First-principles data

When a (0001)-oriented film of TaAlSi (around 11 angstroms thick, outermost aluminum swapped out for germanium) is calculated with HSE06, the work function φ is 4.15 eV.